{"formula": "cubic ruthenium monosilicide", "sg": "Pm-3m", "case": "K diffusion via vacancies, occupying the Ru lattice site, associated with a missing Ru atom", "xc": "DFT-r2SCAN", "remark": "this method missed its lab check; may not be converged with the cell's size; an upper bound", "activation energy of diffusion at a fixed vacancy concentration [eV]": 2.60}
{"formula": "hexagonal tantalum diboride", "sg": "P6/mmm", "case": "Pd diffusion via vacancies, occupying the Ta lattice site, associated with a missing Ta atom", "xc": "RPBE on r2SCAN geometries", "remark": "the same calculation in r2SCAN missed its lab check", "activation energy of diffusion at a fixed vacancy concentration [eV]": 4.76}
{"formula": "hexagonal palladium silicide", "sg": "P-62m", "case": "Be diffusion via vacancies, occupying the Pd lattice site, associated with a missing Pd atom", "xc": "DFT-r2SCAN", "remark": "this method missed its lab check; the whole cell distorts, so it may depend on the cell's size", "activation energy of diffusion at a fixed vacancy concentration [eV]": 0.87}
{"formula": "cubic IrAl", "sg": "Pm-3m", "case": "Li diffusion via vacancies, occupying the Al lattice site, associated with a missing Al atom", "xc": "RPBE on r2SCAN geometries", "remark": "the same calculation in r2SCAN missed its lab check; may not be converged with the cell's size; an upper bound", "activation energy of diffusion at a fixed vacancy concentration [eV]": 2.62}
{"formula": "cubic hafnium carbide", "sg": "Fm-3m", "case": "Co diffusion via vacancies, occupying the Hf lattice site, associated with a missing Hf atom", "xc": "DFT-r2SCAN", "remark": "this method missed its lab check; a lower path may be missing", "activation energy of diffusion at a fixed vacancy concentration [eV]": 2.62}
{"formula": "orthorhombic titanium disilicide", "sg": "Cmcm", "case": "Au diffusion via vacancies, replacing silicon, paired with a silicon vacancy, with a < c < b", "xc": "RPBE on r2SCAN geometries", "remark": "the same calculation in r2SCAN missed its lab check", "activation energy of diffusion at a fixed vacancy concentration [eV]": 1.08}
{"formula": "TiSi", "sg": "Pnma", "case": "In migration by the vacancy mechanism, on Si's site, paired with a vacancy of Si, axes b < c < a", "xc": "optB86b-vdW on r2SCAN geometries", "remark": "the same calculation in r2SCAN missed its lab check", "activation energy of diffusion at a fixed vacancy concentration [eV]": 2.85}